First-principles data

- Se dopant in Al48N48 under an applied strain of −1%: VASP (PBEsol, Makov-Payne) depth of the transition level between the +1 and −1 charge states 0.00101 eV, U_eff 0.390 eV, photoionization energy 0.662 eV
- C dopant in Al12Ga33In3N48 under an applied strain of −0.45%: HSE (32% exact exchange) with Kumagai-Oba charge correction depth of the transition level between the +1 and −1 charge states 0.306 eV, U_eff 0.538 eV, photoionization energy 1.05 eV
- Sn-doped Al12Ga36N48: VASP (PBEsol, Makov-Payne) depth of the transition level between the +1 and −1 charge states -0.679 eV, U_eff 1.43 eV
- Ge dopant in Al13Ga35N48 under an applied strain of +1.35%: VASP (PBEsol, Makov-Payne) depth of the transition level between the +1 and −1 charge states -0.986 eV, photoionization energy 0.195 eV
- S dopant in Al42Ga6N48 under an applied strain of −1%: our DFT code (r2SCAN, Freysoldt) depth of the transition level between the +1 and −1 charge states -0.0597 eV, photoionization energy 1.06 eV
- Sn dopant in Al22Ga26N48 under an applied strain of −1%: VASP (PBEsol, Makov-Payne) depth of the transition level between the +1 and −1 charge states -0.271 eV, U_eff 0.625 eV
- Se dopant in Al32Ga14B2N48 under an applied strain of −2%: VASP (PBEsol, Makov-Payne) depth of the transition level between the +1 and −1 charge states -0.108 eV, U_eff 0.322 eV, photoionization energy 0.665 eV
- C dopant in Al45In3N48 under an applied strain of +2%: VASP (PBEsol, Makov-Payne) depth of the transition level between the +1 and −1 charge states 0.840 eV, U_eff 1.00 eV